{"compound": "CuHgPO4", "space_group": "C2/m", "method": "r²SCAN", "number of electrons in occupied 3d states per Cu atom": 9.2, "occupied Cu 3d band centre relative to the VBM [eV]": -2.10, "number of electrons in occupied 5d states per Hg atom": 9.9, "occupied Hg 5d band centre relative to the VBM [eV]": -5.21, "number of electrons in occupied 3p states per P atom": 1.1, "occupied P 3p band centre relative to the VBM [eV]": -5.51}
{"compound": "MnRhTaO6", "space_group": "P42nm", "method": "r²SCAN+U", "number of electrons in occupied 2p states per O atom": 4.9, "occupied O 2p band centre relative to the VBM [eV]": -4.18}
{"compound": "MgSnTeO6", "space_group": "P321", "method": "r²SCAN", "number of electrons in occupied 5p states per Te atom": 1.2, "occupied Te 5p band centre relative to the VBM [eV]": -5.06, "number of electrons in occupied 2p states per O atom": 5.1, "occupied O 2p band centre relative to the VBM [eV]": -2.27}
{"compound": "AgZn6Ga", "space_group": "Amm2", "method": "r²SCAN", "number of electrons in occupied 4d states per Ag atom": 9.8, "centre of gravity of the occupied Ag 4d states with respect to the Fermi energy [eV]": -5.71, "number of electrons in occupied 3d states per Zn atom": 10, "centre of gravity of the occupied Zn 3d states with respect to the Fermi energy [eV]": -7.90, "number of electrons in occupied 4s states per Ga atom": 1.7, "centre of gravity of the occupied Ga 4s states with respect to the Fermi energy [eV]": -6.60}
{"compound": "C6H10CdCl4N2", "space_group": "P2_1/c", "method": "r²SCAN+rVV10", "number of electrons in occupied 2p states per N atom": 3.9, "occupied N 2p band centre relative to the VBM [eV]": -7.65, "number of electrons in occupied 1s states per H atom": 0.5, "occupied H 1s band centre relative to the VBM [eV]": -6.49, "number of electrons in occupied 4d states per Cd atom": 10, "occupied Cd 4d band centre relative to the VBM [eV]": -6.54}
{"compound": "Ti8PdSi2Bi4", "space_group": "I-42m", "method": "r²SCAN", "number of electrons in occupied 6s states per Bi atom": 1.7, "centre of gravity of the occupied Bi 6s states with respect to the Fermi energy [eV]": -11.66, "number of electrons in occupied 6p states per Bi atom": 3.7, "centre of gravity of the occupied Bi 6p states with respect to the Fermi energy [eV]": -3.39}
{"compound": "BaPd3Te2", "space_group": "C2/m", "method": "r²SCAN", "number of electrons in occupied 5p states per Ba atom": 6.0, "centre of gravity of the occupied Ba 5p states with respect to the Fermi energy [eV]": -13.89, "number of electrons in occupied 4d states per Pd atom": 9.4, "centre of gravity of the occupied Pd 4d states with respect to the Fermi energy [eV]": -2.59, "number of electrons in occupied 5s states per Te atom": 1.7, "centre of gravity of the occupied Te 5s states with respect to the Fermi energy [eV]": -12.01}
{"compound": "SmNi2As2", "space_group": "I4/mmm", "method": "r²SCAN", "number of electrons in occupied 4p states per As atom": 3.7, "centre of gravity of the occupied As 4p states with respect to the Fermi energy [eV]": -4.79}
{"compound": "In6Te7", "space_group": "P2_1/m", "method": "r²SCAN+rVV10", "number of electrons in occupied 5s states per In atom": 1.3, "centre of gravity of the occupied In 5s states with respect to the Fermi energy [eV]": -5.21, "number of electrons in occupied 5p states per In atom": 1.7, "number of electrons in occupied 5s states per Te atom": 1.7, "centre of gravity of the occupied Te 5s states with respect to the Fermi energy [eV]": -11.05, "number of electrons in occupied 5p states per Te atom": 4.3}
{"compound": "CaFe5P3", "space_group": "Cmcm", "method": "r²SCAN", "number of electrons in occupied 3d states per Fe atom": 6.8, "centre of gravity of the occupied Fe 3d states with respect to the Fermi energy [eV]": -2.82, "number of electrons in occupied 3p states per P atom": 4.1, "centre of gravity of the occupied P 3p states with respect to the Fermi energy [eV]": -4.84}
{"compound": "NiRh9Pt2", "space_group": "P4/mmm", "method": "r²SCAN", "number of electrons in occupied 3d states per Ni atom": 8.7, "centre of gravity of the occupied Ni 3d states with respect to the Fermi energy [eV]": -2.29, "number of electrons in occupied 4d states per Rh atom": 8.2, "centre of gravity of the occupied Rh 4d states with respect to the Fermi energy [eV]": -3.00, "number of electrons in occupied 5d states per Pt atom": 8.8, "centre of gravity of the occupied Pt 5d states with respect to the Fermi energy [eV]": -4.09}
{"compound": "RbKCd2Br6", "space_group": "C2/c", "method": "r²SCAN+rVV10", "number of electrons in occupied 4p states per Rb atom": 6.0, "occupied Rb 4p band centre relative to the VBM [eV]": -9.18, "number of electrons in occupied 3p states per K atom": 6.0, "occupied K 3p band centre relative to the VBM [eV]": -11.83, "number of electrons in occupied 4d states per Cd atom": 10, "occupied Cd 4d band centre relative to the VBM [eV]": -7.06}
{"compound": "KNa4Ag3F12", "space_group": "Im-3", "method": "r²SCAN", "number of electrons in occupied 3p states per K atom": 6.0, "centre of gravity of the occupied K 3p states with respect to the Fermi energy [eV]": -11.59, "number of electrons in occupied 4d states per Ag atom": 9.0, "centre of gravity of the occupied Ag 4d states with respect to the Fermi energy [eV]": -3.40, "number of electrons in occupied 2p states per F atom": 5.6, "centre of gravity of the occupied F 2p states with respect to the Fermi energy [eV]": -3.24}
{"compound": "Cs3RhCl7", "space_group": "P4/mbm", "method": "r²SCAN+rVV10", "number of electrons in occupied 5p states per Cs atom": 6.0, "occupied Cs 5p band centre relative to the VBM [eV]": -6.26, "number of electrons in occupied 4d states per Rh atom": 7.3, "occupied Rh 4d band centre relative to the VBM [eV]": -2.96, "number of electrons in occupied 3p states per Cl atom": 5.5, "occupied Cl 3p band centre relative to the VBM [eV]": -1.67}
{"compound": "CaGa2Bi", "space_group": "P4/mmm", "method": "r²SCAN", "number of electrons in occupied 4s states per Ga atom": 1.6, "centre of gravity of the occupied Ga 4s states with respect to the Fermi energy [eV]": -5.38, "number of electrons in occupied 4p states per Ga atom": 2.0, "centre of gravity of the occupied Ga 4p states with respect to the Fermi energy [eV]": -2.92, "number of electrons in occupied 6s states per Bi atom": 1.7, "centre of gravity of the occupied Bi 6s states with respect to the Fermi energy [eV]": -10.95}
{"compound": "Pt6ZnSn", "space_group": "P4/mmm", "method": "r²SCAN", "number of electrons in occupied 5p states per Sn atom": 2.5, "centre of gravity of the occupied Sn 5p states with respect to the Fermi energy [eV]": -5.17}